Calculations on the tantalum niobium boride Ta₃Nb₂B₆ (Cmmm) with r²SCAN yield an EFG tensor eigenvalue Vzz for Nb of 2.11 ×10²¹ V/m², an asymmetry parameter of the electric field gradient at Nb of 0.82, a magnitude of the Nb quadrupole coupling constant of 16.3 MHz and a maximum niobium nuclear quadrupole resonance (NQR) frequency of 2.57 MHz.
With r2SCAN+U, we obtain for AcMoB₂O₆ (R3̄) an EFG tensor eigenvalue Vzz for Ac of -15.6 ×10²¹ V/m², an asymmetry parameter of the electric field gradient at Ac of 0.00, an EFG tensor eigenvalue Vzz for Mo of -1.28 ×10²¹ V/m², an asymmetry parameter of the electric field gradient at Mo of 0.00, a magnitude of the Mo quadrupole coupling constant of 0.683 MHz and a maximum molybdenum nuclear quadrupole resonance (NQR) frequency of 0.205 MHz.
Calculations on the sodium magnesium technetium oxide Na₃Mg₂TcO₆ (C2/m) with r²SCAN yield an EFG tensor eigenvalue Vzz for Mg of 0.60 ×10²¹ V/m², an asymmetry parameter of the electric field gradient at Mg of 0.33, a magnitude of the Mg quadrupole coupling constant of 2.87 MHz, a maximum magnesium nuclear quadrupole resonance (NQR) frequency of 0.844 MHz, an EFG tensor eigenvalue Vzz for Tc of -10.3 ×10²¹ V/m² and an asymmetry parameter of the electric field gradient at Tc of 0.34.
Calculations on ZnZr₄GeC₂ (P6̄m2) with r²SCAN yield an EFG tensor eigenvalue Vzz for Zn of -11.6 ×10²¹ V/m², an asymmetry parameter of the electric field gradient at Zn of 0.00, a magnitude of the Zn quadrupole coupling constant of 34.3 MHz, a maximum zinc nuclear quadrupole resonance (NQR) frequency of 10.3 MHz, an EFG tensor eigenvalue Vzz for Ge of -22.5 ×10²¹ V/m² and an asymmetry parameter of the electric field gradient at Ge of 0.00.